| compound | case | functional | absolute HOMO level on the vacuum scale, atom side [eV] | E_LUMO vs. vacuum level on the side with the atom [eV] |
|---|---|---|---|---|
| one Cu atom on a free-standing 1H-MoSe2 monolayer with a top-bottom Se vacancy pair at the closest possible separation | adsorption minimum, periodically repeated 79-atom sheet | HSE06+rVV10 on r2SCAN+rVV10 geometries | -5.21 | -4.08 |